Zn3NiS5 (Pmn21) by r2SCAN+rVV10 → mean atomic volume 18.1 Å³ per atom
Y4C6N2(N2)3(CN2)6 (No. 1) by r2SCAN+rVV10 → mean atomic volume 13.3 Å³ per atom
LiSi3BO8 (No. 2) by r2SCAN meta-GGA → mean atomic volume 10.5 Å³ per atom
CrMnAsF (P4/nmm) by r2SCAN+rVV10 → mean atomic volume 14.3 Å³ per atom